Computed values

Compound  Space group  Theory  Remark  Relative total energy (P21/c phase taken as zero) [meV per atom]
tetracyanoethylene  No. 221  HSE06+D3  doubtful: two programs disagree under rVV10  -370.8
YTaN2O  P3221  LDA  doubtful: it includes the strain energy of another functional's geometry  76.23
Cs2HfO3  No. 63  r2SCAN+D3(BJ)  -  -116.2
tin diselenide  No. 205  r2SCAN+D3(BJ)  -  155.6